| compound | space group | functional | remark | highest phonon wavenumber at q = 0 (without LO–TO splitting) [1/cm] |
|---|---|---|---|---|
| Ta2Mo3 | P4/mmm | EAM (force field) | without LO-TO splitting | 226 |